First-principles data

DFT-PBEsol gives Al2 Ga1 Zr1 in I4/mmm a density of states within about 0.2 eV of the Fermi level of 0.310 states/eV per atom and a mean Fermi velocity of 6.672 10⁵ m/s. r2SCAN+D3(BJ)-ATM predicts that Mo1 Pd1 Ti1 Zr1 in F-43m has a volume of 17 Å³/atom. DFT-r2SCAN predicts that C15 NaPt2 in Fd-3m has a Drude plasma energy (mean over directions) of 5.554 eV and a resistivity times mean free path, ρλ (mean over directions) of 12.99 10⁻¹⁶ Ω m². DFT-PBEsol gives Ag2 Cd1 Ge1 Se2 Te2 in C2 (-1.5% biaxial strain in the (100) plane) an energy relative to the unstrained cell of 1.673 meV/atom and a mean in-plane stress, positive in tension of -0.635 GPa. DFT-PBEsol predicts that ordered MgSn0.5Ge0.5As0.5P1.5 in P1 has a longitudinal speed of sound in a polycrystal of 5.242 km/s, a transverse speed of sound in a polycrystal of 2.749 km/s and an elastic Debye temperature of 317.4 K. DFT (LDA) predicts that A15 Nb3Te has a volume of 17 Å³/atom. DFT-r2SCAN gives zinc-blende ZnS in F-43m (-1% biaxial strain in the (111) plane) an energy relative to the unstrained cell of 2.115 meV/atom and a mean in-plane stress, positive in tension of -1.658 GPa. DFT-r2SCAN predicts that La5ScRh2Zn4 in I4mm has a density of states within about 0.4 eV of the Fermi level of 0.812 states/eV per atom and a highest zone-centre vibration of the computed cell of 179.2 cm⁻¹.